PET-OMat-S (machine-learned potential) run on ordered In₀.₅Ga₀.₂₅Al₀.₂₅Sb (No. 8) finished: lowest Γ-point phonon frequency excluding acoustic modes (imaginary reported as negative) = 33.22 cm⁻¹
r²SCAN run on TiPtNi₂Si₄ (No. 6), (001) in-plane biaxial strain of +1.6% finished: density of states N(E) averaged over approximately E_F ± 0.2 eV = 0.322 states/eV per atom
HSE06@PBE run on PbSiF₆ (No. 148), (101̄0) in-plane biaxial strain of +0.5% finished: calculated band gap = 7.31 eV
GW (G₀W₀@PBE) run on ordered In₀.₂₅Al₀.₇₅N (No. 156), at 4 GPa finished: calculated smallest valence-to-conduction band gap at the same k-point = 2.657 eV
rSCAN run on TiCo2Ta (P4/mmm) (remark: not the ground state) finished: net magnetic moment μ = 0.72 μB per atom
rev-vdW-DF2 run on ordered Hf₀.₅Zr₀.₅NiSn (No. 160), (112̄0) in-plane biaxial strain of +4.5% (remark: doubtful: the gap is so narrow that the bands may be crossed or inverted) finished: calculated smallest valence-to-conduction band gap at the same k-point = 0.379 eV
GGA-PBEsol run on NbTa3O8 (Immm) finished: formation energy = -2.68 eV/atom
GGA-PBEsol run on TiSi3O8 (P3m1), +4.5% biaxial strain in the (10-10) plane finished: volume per atom = 19.5 Å³/atom